Computed values

According to DFT (LDA), Zr6In2N (#225) has a mean density of states in a window of roughly ±0.2 eV centred on E_F of 1.154 states/eV per atom. At the SevenNet-0 (machine-learned potential) level, MnAs2 (#58) shows a minimum optical phonon frequency ω_min at the Γ point (imaginary modes negative) of 68.67 cm⁻¹. At the DFT (PBEsol) level, Pb3TeO4I2 (Amm2) shows a Debye temperature from elastic constants of 203.6 K. According to DFT (r2SCAN), Cs2Y2S3Te (P3m1) (-3% biaxial strain in the (0001) plane) has an a-axis lattice constant of 4.059 Å, a cell parameter along the c axis of 16.86 Å, a crystallographic density D_x of 4.606 g/cm³, a nearest-neighbor distance averaged over all atoms of 2.973 Å, a minimum distance from Y to its nearest neighbors of 2.755 Å and a maximum distance from Y to its first-shell neighbors of 3.025 Å. According to mBEEF, TaRuN (P4/nmm) has a mean density of states in a window of roughly ±0.4 eV centred on E_F of 0.504 states/eV per atom. According to DFT (r2SCAN), Zr2GeSiO8 (C2/m) has an E_form of -2.86 eV/atom. According to DFT (PBEsol), In3AlSe6 (#146) has a mean density of states in a window of roughly ±0.2 eV centred on E_F of 0.116 states/eV per atom. According to DFT (r2SCAN), In2Al3N5 (R3m) (at 5 GPa) has an a-axis lattice constant of 3.224 Å, a cell parameter along the c axis of 40.20 Å, a crystallographic density D_x of 5.238 g/cm³, a nearest-neighbor distance averaged over all atoms of 1.913 Å, a minimum distance from Al to its nearest neighbors of 1.839 Å and a maximum distance from Al to its first-shell neighbors of 1.953 Å. According to TPSS, Mo2GaC (#187) has a mean density of states in a window of roughly ±0.2 eV centred on E_F of 0.577 states/eV per atom, a Fermi-surface average of v_F of 3.679 10⁵ m/s and a total-energy difference E − E_R3m of 50.01 meV per atom. At the MACE-MPA-0 (machine-learned potential) level, Hf2Ti2CN3 (#65) shows a bulk modulus of 273 GPa. At the GFN1-xTB (tight binding) level, InB3N4 (#215) shows a bulk modulus of 249 GPa. At the r2SCANh level, ScCd3AlO6 (#160) (at a pressure of 4 GPa) shows a V/N of 12.9 A^3/atom. According to OFR2, Ca2CdO3 (#71) has a V/N of 13.4 A^3/atom. According to DFT (PBEsol), BaCaLaNbO6 (#82) (remark: doubtful) has a hole eff. mass (directional harmonic avg.) of 2.580 m₀. According to DFT (r2SCAN), MgCa2F6 (#162) (uniaxial strain ∥ [0001]: +1.5%) (remark: without LO-TO splitting) has a highest optical phonon frequency at Γ of 436 cm⁻¹. At the N12 level, WSTe (#160) (-1.5% (0001) biaxial strain, out-of-plane dimension fixed) shows a calculated minimum direct energy gap of 1.451 eV. At the PET-OMat-S (machine-learned potential) level, PtB (#63) shows a minimum optical phonon frequency ω_min at the Γ point (imaginary modes negative) of -181.7 cm⁻¹. At the DFT (PBEsol) level, AgInZrTe3 (P21/m) shows a V/N of 28.0 A^3/atom. According to r2SCAN+SOC, Fr2AsCl5 (I4mm) (+1.5% biaxial strain in the (001) plane, other dimensions held) has an E_strained − E_unstrained of 1.089 meV per atom and a mean in-plane stress (negative in compression) of 0.304 GPa. At the DFT (PBEsol) level, AgZn3InS5 (#1) (at a pressure of 4 GPa) (remark: without LO-TO splitting) shows a highest optical phonon frequency at Γ of 368 cm⁻¹. According to hybrid DFT (HSE06), BeInAlS4 (I-4) (remark: doubtful) has a hole eff. mass (directional harmonic avg.) of 0.590 m₀. Experiment gives Hg3Te2I2 (monoclinic, C2/c) a band gap of 2.1 eV. According to WC, Hg3Te2I2 (#199) has a calculated minimum direct energy gap of 1.726 eV. According to hybrid DFT (HSE06), Y2S2Te (#71) has a V/N of 30.2 A^3/atom. At the hybrid DFT (HSE06) level, YAuP (#187) shows a Debye temperature from elastic constants of 281.6 K. In the lab, Au2Al (γ) shows a formation enthalpy of -104.7 kJ/mol, or -0.3617 eV/atom. According to DFT (LDA), Au2Al (#194) has an E_form of -0.28 eV/atom. According to DFT (LDA), CdN6 (C2) has a hole eff. mass (directional harmonic avg.) of 1.811 m₀. At the AM05 level, Pb4HgS3Se2 (#160) shows a hole eff. mass (directional harmonic avg.) of 0.378 m₀. At the r2SCAN+D4 level, Ga3AlPAs3 (#156) (+1% isotropic strain within the (0001) plane) shows an E_strained − E_unstrained of 2.531 meV per atom and a mean in-plane stress (negative in compression) of 1.816 GPa. At the hybrid DFT (HSE06) level, Mg2Hg2SeTe3 (#156) (same cell size and shape as Cd2Hg2SeTe3) shows a calculated minimum direct energy gap of 0.499 eV. At the DFT (r2SCAN) level, CsSrBiBr6 (#149) shows a calculated minimum direct energy gap of 4.052 eV. At the DFT (PBEsol) level, KIBr2 (P63/mmc) shows a hole eff. mass (directional harmonic avg.) of 1.878 m₀, a c11 of 8.65 GPa, a c12 of 6.22 GPa, a c13 of 8.51 GPa and a c33 of 21.81 GPa. At the PET-OMAD-S (machine-learned potential) level, PtAgCu (#107) shows a bulk modulus of 167 GPa.